tetragonal AuNiP (#129) by r2SCAN meta-GGA → density 11.04 g/cm³, mean distance to the nearest neighbour 2.344 Å, lattice constant a 3.891 Å, lattice constant c 5.692 Å, mean distance from the Au site to its first shell of neighbours 2.427 Å
GaS (R3m), +3% biaxial strain in the (0001) plane by rev-vdW-DF2 → energy relative to the unstrained cell 14.00 meV/atom, mean in-plane stress, positive in tension 3.486 GPa
Ba2Al4Si3As (P-4m2) by PBEsol+D3 → volume 21.5 Å³ per atom
orthorhombic CaPtPb2O6 (#65), +3% strain applied along the [100] axis by DFT-LDA → computed band gap 0.00 eV
cubic NiPd2Zn (#225) by HSE06 hybrid DFT → lowest optical phonon at the zone centre (negative if imaginary) 169.2 cm⁻¹
cubic CoGe2 (#225) by PET-OMat-S (machine-learned potential) → energy relative to the I4/mcm structure -6.32 meV/atom
LaCeTiAlO6 (R3) by HISS → net moment 0.20 μB per atom
orthorhombic Ga4PAsSb2 (#38) by DFT (PBEsol) → bulk modulus 61 GPa
Sr4SSe3 (P4/mmm) by PET-OMAD-S (machine-learned potential) → volume 29.0 Å³ per atom
MgCdSe2 (P4/mmm) by r2SCAN meta-GGA → volume 21.9 Å³ per atom
trigonal WMoPtAl9 (#149) by MACE-MPA-0 (machine-learned potential) → bulk modulus 152 GPa
orthorhombic Ru4Al3Sn (#47), in the Ru4Al3Ge lattice by r2SCAN meta-GGA → mean distance to the nearest neighbour 2.542 Å, mean distance from the Sn site to its 8 nearest neighbours 2.613 Å
Al4BNPAs3 (Cm) by r2SCAN meta-GGA → volume 18.0 Å³ per atom
orthorhombic Ca2Co4B4ON (#65) by r2SCAN meta-GGA → longest distance from O to its first shell of neighbours 1.563 Å
trigonal SrAlZn2Si2 (#164) by r2SCAN meta-GGA → density of states within about 0.2 eV of the Fermi level 0.280 states/eV per atom, Drude plasma energy (mean over directions) 6.327 eV, Drude plasma energy (in the basal plane) 7.477 eV, Drude plasma energy (along c) 2.879 eV, resistivity times mean free path, ρλ (mean over directions) 14.05 10⁻¹⁶ Ω m², resistivity times mean free path, ρλ (in the basal plane) 10.62 10⁻¹⁶ Ω m²
monoclinic La3BiO3 (#12) by r²SCAN+D3(BJ)-ATM → energy of formation -3.06 eV per atom
rhombohedral Na2SrPbBr6 (#146) by HSE06 hybrid DFT → density 3.976 g/cm³, mean distance to the nearest neighbour 2.974 Å, lattice constant a 7.615 Å, lattice constant c 20.46 Å, mean distance from the Pb site to its 6 nearest neighbours 3.050 Å
tetragonal Sr2OTe (#129) by DFT (PBEsol) → energy of formation -2.29 eV per atom
elpasolite Cs2NaScBr6 by TM → computed band gap 3.30 eV
tetragonal CaPdGa6 (#123), in the CaPdAl6 lattice by HSE06 hybrid DFT → density of states within about 0.2 eV of the Fermi level 0.251 states/eV per atom
Al4PAs3 (P-4m2) by HSE06 hybrid DFT → computed smallest direct gap 2.105 eV
monoclinic ScYAl2N4 (#10) by r2SCAN meta-GGA → density 4.754 g/cm³, mean distance to the nearest neighbour 2.147 Å, lattice constant a 5.352 Å, lattice constant b 3.123 Å, lattice constant c 5.409 Å, β of the conventional cell 109.6 °
tetragonal CaCuTeF (#129), biaxially strained by +1.5% in the (001) plane, cell otherwise fixed by r²SCANh → computed smallest direct gap 2.709 eV, energy relative to the unstrained cell 3.869 meV/atom, mean in-plane stress, positive in tension 2.117 GPa
tetragonal NbIrCo2 (#123), biaxially strained by +1.6% in the (110) plane by HSEsol (remark: without LO-TO splitting) → top optical phonon 267 cm⁻¹